DFT results

We ran DFT-PBE on Ti3NbO8 in P2/m ((010) biaxial strain, ε = -1%) (remark: doubtful) and found that its density of states within about 0.4 eV of the Fermi level is 0.355 states/eV per atom.
We ran PW91 on Al2Ta3Ti3C4 in P-3m1 and found that its density of states within about 0.4 eV of the Fermi level is 0.315 states/eV per atom.
When Ru5Si3 in P63/mcm is calculated with DFT-PBEsol, the density of states within about 0.4 eV of the Fermi level is 0.726 states/eV per atom.
When HfSi5C5Sn in P3m1 is calculated with DFT-PBEsol, the density of states within about 0.4 eV of the Fermi level is 0.161 states/eV per atom.